Computed values

1. thermal ALD of Ru on Ru(10-15) from Ru(dmpd)2, then O3, doses: 10 Pa for 2 s then 100 Pa for 10 s, with 5 s purges, dmpd: 2,4-dimethylpentadienyl: a mean-field microkinetic model on r2SCAN+rVV10//rev-vdW-DF2 (worse than guessing on published processes) (remark: this model missed its lab check; every site acts as a step edge in the model; the precursor already loosens a ligand as it lands; the model has no sink for the precursor's carbon, so any that stays limits growth; saturation is unsure, as dense layers rebuild the surface; no growth of Ru, with solid RuO2 favoured; that may be false, as this functional puts deposition too far uphill) net Ru growth per cycle (100 °C) 0.00 atoms/nm²